Computed values

| Compound | Space group | Method | Total magnetic moment per atom [Bohr magnetons per atom] |
|---|---|---|---|
| lanthanum titanium selenide LaTiSe3 | Cmcm, #63 | r2SCAN | 0.00 |
| rocksalt AgF | - | r2SCAN | 0.00 |